Computed values

formula  symmetry  functional  isochoric specific heat at 298 K [J/(g K)]
orthorhombic GaCrS₃ (gallium chromium sulfide)  Pnma  r2SCAN  0.502
rhombohedral Sr₃ScIrO₆ (strontium scandium iridium oxide)  R3̄c  r2SCAN  0.376
trigonal MgBe₂N₂ (magnesium beryllium nitride)  P3̄m1  r2SCAN  1.01
KGa(SO4)2  C2/m  r2SCAN  0.648
orthorhombic CsErZnTe₃ (cesium erbium zinc telluride)  Cmcm  r2SCAN+rVV10  0.196
hexagonal Ca₂Li₂O₇Si₂  P6₁22  r2SCAN  0.849
alpha-quartz O₂Si  P3₂21  r2SCAN  0.732
tetragonal Fe₂GeO₄  I4₁/a  r2SCAN+U  0.540
orthorhombic NaCdAlF₆ (sodium cadmium aluminum fluoride)  Pnma  r2SCAN  0.670
cotunnite-type SrH2  Pnma  r2SCAN  0.461
wurtz-stannite CdLi₂S₄Si  -  r2SCAN  0.599
orthorhombic Ca₂Se₄Si  Pnma  r2SCAN+rVV10  0.380